[r2SCAN] BaSr3Sn2 in Pmc21: atomic volume = 40.0 Å³/atom